DFT results

r2SCAN+U shifted to the HSE06 gap gives CsSr2UO5 [Immm] a refractive index at 589 nm (along a) of 1.88, a refractive index at 589 nm (along b) of 1.90 and a refractive index at 589 nm (along c) of 1.96.
r2SCAN shifted to the HSE06 gap gives EuGdO8V2 [#119] a refractive index at 589 nm (across c) of 1.94 and a refractive index at 589 nm (along c) of 2.08.
r2SCAN+rVV10 shifted to the HSE06 gap gives C10H12CdCl2CuN4O7 [#2] a refractive index at 589 nm (at 34° from a) of 1.57, a refractive index at 589 nm (at 46° from c) of 1.85 and a refractive index at 589 nm (at 44° from b) of 1.89.
r2SCAN shifted to the HSE06 gap predicts that Al2O11Se4 [#7] has a refractive index at 589 nm (at 26° from a) of 1.82, a refractive index at 589 nm (along b) of 1.89 and a refractive index at 589 nm (at 17° from c) of 1.94.
r2SCAN+U shifted to the HSE06 gap predicts that CoO8S2Tl [#12] has a refractive index at 589 nm (at 46° from c) of 2.07, a refractive index at 589 nm (at 50° from b) of 2.18 and a refractive index at 589 nm (at 41° from b) of 2.21.
r2SCAN shifted to the HSE06 gap predicts that O7SrTi2Zn2 [#44] has a refractive index at 589 nm (along a) of 2.15, a refractive index at 589 nm (along b) of 2.06 and a refractive index at 589 nm (along c) of 2.05.
r2SCAN+rVV10 shifted to the HSE06 gap gives AgAu2CsSe2 [#12] a refractive index at 589 nm (at 29° from c) of 2.55, a refractive index at 589 nm (at 32° from a) of 2.70 and a refractive index at 589 nm (along b) of 2.82.
r2SCAN shifted to the HSE06 gap gives Na2NpO6Rb3 [#12] a refractive index at 589 nm (along b) of 1.88, a refractive index at 589 nm (at 6° from a) of 1.88 and a refractive index at 589 nm (nearly perpendicular to the ab plane) of 1.90.
r2SCAN+rVV10 shifted to the HSE06 gap predicts that RbScP2S7 [C2] has a refractive index at 589 nm (nearly perpendicular to the ab plane) of 2.24, a refractive index at 589 nm (along b) of 2.31 and a refractive index at 589 nm (at 5° from a) of 2.37.
r2SCAN shifted to the HSE06 gap gives Al4As4CdS [#160] a refractive index at 589 nm (across c) of 2.97 and a refractive index at 589 nm (along c) of 3.01.
r2SCAN+rVV10 shifted to the HSE06 gap gives K3AcBi2S6 [C2/m] a refractive index at 589 nm (perpendicular to the ab plane) of 2.54, a refractive index at 589 nm (along b) of 2.77 and a refractive index at 589 nm (along a) of 2.78.
r2SCAN+rVV10 shifted to the HSE06 gap predicts that C16H12I2N4 [#14] has a refractive index at 589 nm (at 49° from a) of 1.85, a refractive index at 589 nm (along b) of 1.90 and a refractive index at 589 nm (at 36° from c) of 2.61.
r2SCAN+rVV10 shifted to the HSE06 gap gives BaZrS3 (barium zirconium trisulfide) [#12] a refractive index at 589 nm (perpendicular to the ab plane) of 2.73, a refractive index at 589 nm (along b) of 2.51 and a refractive index at 589 nm (along a) of 2.62.
r2SCAN shifted to the HSE06 gap predicts that O8SrV2Zr [#164] has a refractive index at 589 nm (across c) of 1.97 and a refractive index at 589 nm (along c) of 2.05.
r2SCAN shifted to the HSE06 gap gives Sc2Pd2BiSb [Pm] a refractive index at 589 nm (at 38° from a) of 4.46, a refractive index at 589 nm (along b) of 4.47 and a refractive index at 589 nm (at 18° from c) of 4.47.
r2SCAN shifted to the HSE06 gap predicts that AcPdTaO6 [P-31c] has a refractive index at 589 nm (across c) of 2.35 and a refractive index at 589 nm (along c) of 2.19.